Simulation summary

Task: estimate the AM05 result for Co2CuTa3 (space group P4/mmm, no. 123).
Answer: density of states within about 0.2 eV of the Fermi level 0.983 states/eV per atom

Task: estimate the WC result for BiIn2NiPd (space group P3m1, no. 156) ((10-10) in-plane biaxial strain of +2.25%).
Answer: density of states within about 0.2 eV of the Fermi level 0.488 states/eV per atom

Q: What does HSE06 give for Ca2InPt2 (space group C2/c, no. 15) ((100) in-plane biaxial strain of +1.5%)?
A: The density of states within about 0.2 eV of the Fermi level is 0.283 states/eV per atom, the energy relative to the unstrained cell is 3.469 meV/atom and the mean in-plane stress, positive in tension is 1.593 GPa.

Task: estimate the vdW-DF3-opt2 result for SrAu2B2 (space group Fddd) (on the lattice of SrIr2B2).
Answer: density of states within about 0.2 eV of the Fermi level 0.355 states/eV per atom

Task: estimate the r2SCAN result for Co3IrSi4Zr2 (space group P-4m2, no. 115).
Answer: density of states within about 0.2 eV of the Fermi level 0.472 states/eV per atom

Task: estimate the r2SCAN+rVV10 result for FeIrSi2Y (space group I-4m2, no. 119) ((001) in-plane biaxial strain of -2%).
Answer: density of states within about 0.2 eV of the Fermi level 0.456 states/eV per atom, energy relative to the unstrained cell 14.07 meV/atom and mean in-plane stress, positive in tension -7.209 GPa

Q: What does HSE06 give for Cd7Gd3 (space group Cmmm, no. 65)?
A: The density of states within about 0.2 eV of the Fermi level is 0.414 states/eV per atom, the spin polarisation near the Fermi level is 0.07 % and the largest spin moment on one atom is 7.364 μB.

Task: estimate the r2SCAN result for Sr2Au3AlSi4 (space group P-4m2).
Answer: density of states within about 0.2 eV of the Fermi level 0.256 states/eV per atom

Q: What does WC give for Ru9Pt (space group P-6m2)?
A: The density of states within about 0.2 eV of the Fermi level is 0.852 states/eV per atom.

Task: estimate the optB88-vdW result for PdTe (space group Fm-3m, no. 225).
Answer: density of states within about 0.2 eV of the Fermi level 0.656 states/eV per atom and mean Fermi velocity 9.114 10⁵ m/s

Task: estimate the HSE06 result for As3Gd2Ir4Mn (space group P-4m2, no. 115).
Answer: density of states within about 0.2 eV of the Fermi level 0.271 states/eV per atom, spin polarisation near the Fermi level -13.05 % and largest spin moment on one atom 6.916 μB

Q: What does LDA (VWN) give for Ni2AuCuSn4 (space group P-3m1)?
A: The density of states within about 0.2 eV of the Fermi level is 0.441 states/eV per atom.

Q: What does LDA give for Sb (space group Im-3m)?
A: The density of states within about 0.2 eV of the Fermi level is 0.599 states/eV per atom and the mean Fermi velocity is 14.57 10⁵ m/s.

Task: estimate the PBEsol result for WFe3Ni4 (space group I4/mmm) (at 8 GPa).
Answer: density of states within about 0.2 eV of the Fermi level 0.994 states/eV per atom, spin polarisation near the Fermi level -23.54 % and largest spin moment on one atom 2.411 μB

Task: estimate the r2SCAN-L result for LaRhSi2 (space group Cmcm, no. 63) (uniaxially strained by +2% along [010]).
Answer: density of states within about 0.2 eV of the Fermi level 0.536 states/eV per atom

Q: What does r2SCAN+SOC give for AgAl5In (space group P4/mmm, no. 123) (in the AgInGa5 lattice)?
A: The density of states within about 0.2 eV of the Fermi level is 0.349 states/eV per atom.

Task: estimate the AM05 result for NiPW (space group P-62m, no. 189).
Answer: density of states within about 0.2 eV of the Fermi level 0.698 states/eV per atom

Q: What does HISS+SOC give for Pd6AuCu (space group P4/mmm) (remark: doubtful)?
A: The density of states within about 0.2 eV of the Fermi level is 0.676 states/eV per atom.

Q: What does LDA give for MnTe4Ti (space group P-3m1, no. 164) ((0001) in-plane biaxial strain of +3%)?
A: The density of states within about 0.2 eV of the Fermi level is 0.672 states/eV per atom, the spin polarisation near the Fermi level is -38.55 %, the largest spin moment on one atom is 2.519 μB, the magnetocrystalline anisotropy (positive for an easy axis) is 0.320 meV/atom, the magnetocrystalline anisotropy per volume (positive for an easy axis) is 2.121 MJ/m³ and the orbital moment of the most magnetic element is 0.062 μB.

Q: What does LDA give for BiN2U2 (space group I4/mmm, no. 139) ((001)-plane biaxial strain: +2.4%, cell clamped out of plane)?
A: The density of states within about 0.2 eV of the Fermi level is 2.029 states/eV per atom, the spin polarisation near the Fermi level is 96.27 % and the largest spin moment on one atom is 1.218 μB.

Task: estimate the r2SCAN result for Ta3TiMo2Pt2 (space group I4mm).
Answer: density of states within about 0.2 eV of the Fermi level 0.708 states/eV per atom

Q: What does PBEsol give for Co3FeSi2 (space group C2/m, no. 12) (at 7.5 GPa)?
A: The density of states within about 0.2 eV of the Fermi level is 0.907 states/eV per atom, the spin polarisation near the Fermi level is -38.67 % and the largest spin moment on one atom is 2.350 μB.

Task: estimate the r2SCAN result for Rh6Pt (space group C2/m) (-0.8% uniaxial strain along [010]).
Answer: density of states within about 0.2 eV of the Fermi level 1.341 states/eV per atom, energy relative to the unstrained cell 0.839 meV/atom and uniaxial stress, positive in tension -2.459 GPa

Q: What does v2-sregTM give for AsC2Hf4Se (space group P-6m2, no. 187)?
A: The density of states within about 0.2 eV of the Fermi level is 0.323 states/eV per atom.

Task: estimate the r2SCAN result for Ni4Ta3 (space group I4/mmm, no. 139) ((110) in-plane biaxial strain of +1.6%).
Answer: density of states within about 0.2 eV of the Fermi level 0.466 states/eV per atom, energy relative to the unstrained cell 9.058 meV/atom and mean in-plane stress, positive in tension 6.378 GPa

Task: estimate the HISS result for PdNiGe2 (space group P21/m) (-2.4% uniaxial strain along [001]).
Answer: density of states within about 0.2 eV of the Fermi level 0.223 states/eV per atom

Task: estimate the r2SCAN+rVV10 result for Ba6IrO (space group P-31m).
Answer: density of states within about 0.2 eV of the Fermi level 0.807 states/eV per atom

Task: estimate the HSE06 result for C2HfTi2 (space group P3m1, no. 156) (at 5 GPa).
Answer: density of states within about 0.2 eV of the Fermi level 0.216 states/eV per atom

Task: estimate the PBEsol result for IrLaSe2Sm5 (space group Amm2, no. 38) (in the LaLu5IrSe2 lattice).
Answer: density of states within about 0.2 eV of the Fermi level 4.619 states/eV per atom, spin polarisation near the Fermi level 85.71 % and largest spin moment on one atom 5.854 μB

Q: What does rVV10 give for Sc4AsTe4 (space group C2/m)?
A: The density of states within about 0.2 eV of the Fermi level is 0.355 states/eV per atom.

Task: estimate the HSE06 result for IrMn4Ta5 (space group P4/mmm, no. 123).
Answer: density of states within about 0.2 eV of the Fermi level 0.380 states/eV per atom

Q: What does PBEsol give for MgSn2Y3 (space group P4/mmm, no. 123) (in the MgY3Ga2 lattice)?
A: The density of states within about 0.2 eV of the Fermi level is 0.520 states/eV per atom, the elastic constant C11 is 83.88 GPa, the elastic constant C12 is 90.86 GPa, the elastic constant C13 is 79.53 GPa, the elastic constant C33 is 107.6 GPa and the elastic constant C44 is 38.84 GPa.